DFT results

orthorhombic TaW in Cmmm was studied in PET-OMat-S (machine-learned potential), where its lowest optical phonon at the zone centre (negative if imaginary) equals 129.4 cm⁻¹.